Calculated properties

With r2SCAN (VASP, relaxed), we obtain for the B dopant occupying Si site 2 in plane 2 of an amorphous Ti0.50Si0.50 contact to Si (1 Ti and 3 Si nearest neighbors, sample 16) a segregation energy from the bulk of -0.39 eV, a shift of the electron barrier of 0.093 eV and a volume added by the dopant of -12.9 Å³.
Calculations on As for Ge in the film (site 6, with 5 Ti and 2 Si as neighbours) at a contact of amorphous Ti0.50(Si,Ge)0.50 on Si0.5Ge0.5, sample 6 with HSE06+SOC yield a segregation energy from the bulk of -1.18 eV and a shift of the electron barrier of -0.019 eV.
Calculations on substitutional B on Ge site 3 (4 Ti and 3 Si neighbors) in the amorphous Ti0.50(Si,Ge)0.50 contact film on Si0.5Ge0.5 (wide sample 3) with HSE06+SOC yield a segregation energy from the bulk of -1.22 eV and a shift of the electron barrier of -0.062 eV.
With HSE06+SOC, we obtain for the Sb impurity occupying Si site 13 in the amorphous Ti0.33Si0.67 contact film on Si (sample 4, neighbouring atoms: 5 Ti and 4 Si) a segregation energy from the bulk of 0.77 eV and a shift of the electron barrier of -0.110 eV.